Simulation summary

With r2SCAN+rVV10, we obtain for the reaction O-H* + MoCp2H2 → O-MoH2(C5H5)* + CpH (MoCp2H2 = bis(cyclopentadienyl)dihydridomolybdenum) on O-covered TiN(111) (1 ML O in the sites the next N layer would occupy), 1/3 of the O carrying H (in-plane cell area 0.93 nm²) (remark: this method missed its lab check on barriers; a higher saddle may lie on the way; a lower path may exist) an Ea from the adsorbed state of 2.51 eV and an energy of the transition state with respect to the separated reactants of 1.42 eV.
Calculations on the etch step (*O)3Si(OH) + HF(g) → (*O)3SiF + H2O(g) (HF replacing OH) on a-SiO₂ with 2.1 OSiMe3/nm² and 2.1 OH/nm² (at the silicon atom originally bound to oxygen at 1.60, 1.61, 1.62 and 1.65 Å, with the 1.62 Å bond being cleaved, 1.45 nm² slab model) with HSE06-D3(BJ)//r2SCAN+rVV10 with a ωB97M-V cluster correction (remark: r2SCAN+rVV10 missed its lab check on barriers; one patch of a glass that a learned potential made; one site of one small amorphous model) yield an energy barrier from the adsorbed reactants to the transition state of 1.20 eV, an energy of the transition state with respect to the infinitely separated reactants of 0.74 eV and a reverse barrier height measured from the adsorbed product state of 1.37 eV.
With r2SCAN+rVV10, we obtain for the reaction MoOF4 → MoOF3* + F* on amorphous Si3N4 with 4.3 NH2 and 4.3 NH per nm² (1.16 nm² cell) (remark: this method missed its lab check on barriers; an electron probably moves on adsorption; its edge-sharing tetrahedra may be unusually reactive; one patch of a glass that a learned potential made; the slab has a lower form) an Ea from the adsorbed state of 1.08 eV.
With RPBE//r2SCAN+rVV10, we obtain for the reaction SnH4(g) → SnH3* + H* (dissociative adsorption) at the two atoms of one dimer (bare Si and bare Si) on otherwise Cl-terminated Si(001)-(2×1) (A_cell = 2.36 nm²) (remark: r2SCAN+rVV10 missed its lab check on barriers) an Ea (from the adsorbed state) of 0.02 eV, a barrier height measured from the separated reactants of -0.27 eV and an activation energy of the backward reaction of 1.65 eV.
With PBE0-D3(BJ) on r2SCAN+rVV10 geometries, we obtain for the reaction Si-CH3 + H2O → Si-OH + CH4 of one molecule with one Si-CH3 bond in organosilicate glass (SiCOH) with two methyl groups to three Si (modelled as Si27C18O45H54) (at the bond with the lowest transition state found) (remark: barely checked against measurements; the glass is a bond-switching model; probably about 0.2 eV too low, to judge by coupled cluster on molecules) an activation energy relative to the molecule's lowest-energy state next to the bond of 2.03 eV.
With rev-vdW-DF2//r2SCAN+rVV10, we obtain for the reaction Mo(NMe2)4 → Mo(NMe2)3* + NMe2* (with one of the surface's OH pulled off it and onto the Mo in the product's settled form, so that the unit has no bond to the surface; Mo(NMe2)4 = tetrakis(dimethylamido)molybdenum) on amorphous Al2O3 with 7.2 OH per nm² (1.11 nm² cell) (remark: r2SCAN+rVV10 missed its lab check on barriers; a higher saddle may lie on the way; a lower, reacted state exists; a structure isn't fully relaxed; crowded by its periodic images; one patch of a glass that a learned potential made; other bonds change too; the slab has a lower form) an Ea from the adsorbed state of 1.39 eV.
Calculations on the reaction Hf(NEtMe)4 → HfC12H32N4(H)* (in which the surface's O-H bond parts, with what it took from the surface in brackets; Hf(NEtMe)4 = tetrakis(ethylmethylamido)hafnium) at a full inhibitor layer of acetylacetone (enol) (bound by Hacac + OH* → C5H7O2* + H2O; 3.3 per nm²) on amorphous HfO2 with 6.7 OH per nm² (1.19 nm² cell) with rev-vdW-DF2//r2SCAN+rVV10 (remark: not checked against measurements; crowded by its periodic images; one patch of a glass that a learned potential made) yield an Ea from the adsorbed state of 1.57 eV.
Calculations on the etch step (*Ge)(*GeH)(*Si)Si(OH) + HCl(g) → (*Ge)(*GeH)(*Si)SiCl + H2O(g) (HCl replacing OH) on Si₀.₅Ge₀.₅(100) with each Si–Ge dimer capped by OH at Si and H at Ge, alternating sides along the row (scission of the 1.66 Å bond at the Si center initially coordinated by one O (1.66 Å), one Si (2.36 Å) and two Ge (2.40, 2.47 Å), 1.22 nm² cell) with HSE06-D3(BJ)//r2SCAN+rVV10 with a ωB97M-V cluster correction (remark: r2SCAN+rVV10 missed its lab check on barriers; one random arrangement of the alloy) yield an energy barrier from the adsorbed reactants to the transition state of 0.82 eV, an energy of the transition state with respect to the infinitely separated reactants of 0.40 eV and a reverse barrier height measured from the adsorbed product state of 1.04 eV.
With rev-vdW-DF2//r2SCAN+rVV10, we obtain for the reaction Hacac → acac* + H* (by O-H scission; Hacac = acetylacetone (enol)) on pristine Mo(110) (in-plane cell area 1.12 nm²) (remark: r2SCAN+rVV10 missed its lab check on barriers) an Ea from the adsorbed state of 0.61 eV and an energy of the transition state with respect to the separated reactants of -1.94 eV.
Calculations on the reaction butanal → butanal* (bound by its C and its O) on amorphous WO₃ surface bearing 4.1 OH groups per square nanometer, a model of the native oxide on W metal (in-plane cell area 1.46 nm²) with rev-vdW-DF2//r2SCAN+rVV10 (remark: r2SCAN+rVV10 missed its lab check on barriers; a higher saddle may lie on the way; an unconfirmed saddle; one patch of a glass that a learned potential made) yield an Ea from the adsorbed state of 1.00 eV and an energy of the transition state with respect to the separated reactants of 0.01 eV.
With HSE06-D3(BJ)//r2SCAN+rVV10, we obtain for the reaction C2H5* + H* → C2H6(g) (recombinative desorption) at two bonded surface atoms (Ga-C2H5 and N-H) on otherwise clean GaN(112̄0) surface (in-plane supercell area 1.14 nm²) (remark: r2SCAN+rVV10 missed its lab check on barriers) an activation barrier of 2.11 eV and an activation energy of the reverse reaction starting from the adsorbed products of 1.51 eV.
With rev-vdW-DF2//r2SCAN+rVV10, we obtain for the reaction N-H* + Ru(acac)3 → N-Ru(acac)2* + Hacac (Ru(acac)3 = tris(acetylacetonato)ruthenium) on AlN(0001) slab in which three of every four top aluminum atoms carry NH₂ and the fourth carries NH₃ (in-plane cell area 1.00 nm²) (remark: r2SCAN+rVV10 missed its lab check on barriers; a higher saddle may lie on the way; crowded by its periodic images; the polar slab has an unscreened field) an Ea from the adsorbed state of 1.29 eV and an energy of the transition state with respect to the separated reactants of 0.54 eV.
With r2SCAN+rVV10, we obtain for the etch step Cl2(g) → Cl (near the surface, with no covalent bond to it) + Cl (on its neighbour Ge), with the surface's Ge-Ge parted (the first reaction of Cl2 near the Ge-Ge back bond of (*Ge)3GeCl) on Ge(111) with a full layer of Cl, one on each top Ge atom (1.25 nm² slab cell) (remark: this method missed its lab check on barriers; another bond may react more easily; its electronic state is in doubt) an intrinsic activation energy (relative to the adsorbed reactant) of 1.54 eV, an ETS − E_separated reactants of 1.38 eV, a reverse activation barrier, Ea,rev of 0.16 eV and a largest cumulative energy rise between any state and a later one on the reaction pathway of 1.54 eV.
With ωB97M-V//r2SCAN+rVV10, we obtain for the reaction Cl* + H* → HCl(g) (recombinative desorption) at an atom of a step's edge and a top atom bonded to it (Si-Cl and C-H) on stepped (0001̄) surface of 4H-SiC (bilayer step height), all other surface sites capped by H (in-plane supercell area 2.62 nm²) (remark: r2SCAN+rVV10 missed its lab check on barriers; the saddle may be that of another motion) an activation barrier of 3.75 eV, an activation energy of the reverse reaction starting from the adsorbed products of 0.04 eV and an overall energy barrier including desorption (largest rise from any state to a later one) of 4.06 eV.
Calculations on the reaction C2H3O2* → C2H3O* + O* at a full inhibitor layer of acetic acid (bound by AcOH → C2H3O2* + ½ H2; 7.4 per nm²) on pristine W(110) (in-plane cell area 1.48 nm²) with r2SCAN+rVV10 (remark: this method missed its lab check on layers' densities and losses) yield an activation energy of 2.20 eV.